First-principles data

| Compound | System | Functional | Remark | Result |
|---|---|---|---|---|
| H3O⁺-mediated Hf–O bond hydrolysis in HfF3–OHf(OH)3 (HfO2 cluster model) in aqueous solution | with 3 extra water molecules treated explicitly, 1 mol L⁻¹ etchant, via hydrolysis | ωB97M-V/SMD//B3LYP-D4 | this method missed its lab check; includes the metal's uptake of water; the metal may hold too few waters; forms with a further bridge, which can be much lower, were left out | reactant complex (RC) electronic energy relative to infinitely separated reactants -231.9 kJ/mol; ΔE‡ for Hf–O cleavage relative to separated reactants -157.6 kJ/mol; electronic energy of the product complex relative to the isolated reactants -181.5 kJ/mol |
| the aqueous cleavage of the Si-O bond of Si(OH)2F-OSi(OH)3 (a cluster model of SiO2) by water | 4 further explicit waters, in pure water, associative path | ωB97M-V/SMD//B3LYP-D4 | this method missed its lab check | reactant complex (RC) electronic energy relative to infinitely separated reactants -73.0 kJ/mol; relative electronic energy of TS1 (Si–O bond forming, separated reactants = 0) -50.2 kJ/mol; relative electronic energy of the first intermediate (adduct, separated reactants = 0) -54.1 kJ/mol; ΔE_elec of the H-transfer transition state TS2 vs. separated reactants -28.1 kJ/mol; electronic energy of the second intermediate (adduct) relative to the isolated reactants -34.7 kJ/mol; ΔE(TS3, H transfer) relative to isolated reactants -26.5 kJ/mol |
| OH⁻ attack on a WO2(OH)-OWO2OH cluster representing WO3 with W–O bond rupture in aqueous medium | 1 further explicit water, etchant at 1 mol/L, hydrolysis | ωB97M-V/SMD//B3LYP-D4 | this method missed its lab check; includes the metal's uptake of water; the metal may hold too few waters; with so few waters the separated reactants lie too high, so the etchant seems too reactive; forms with a further bridge, which can be much lower, were left out | reactant complex (RC) electronic energy relative to infinitely separated reactants -205.2 kJ/mol |
| Zr-O bond-breaking step in wet etching of ZrO2 (modeled by the Zr(OH)3-OZr(OH)3 cluster) by liquid water | model with 3 extra explicit waters, bond hydrolysis in pure water | ωB97M-V/SMD//B3LYP-D4 | this method missed its lab check; includes the metal's uptake of water; the metal may hold too few waters; forms with a further bridge, which can be much lower, were left out | reactant complex (RC) electronic energy relative to infinitely separated reactants -139.7 kJ/mol; ΔE‡ for Zr–O cleavage relative to separated reactants -92.2 kJ/mol; electronic energy of the product complex relative to the isolated reactants -98.5 kJ/mol |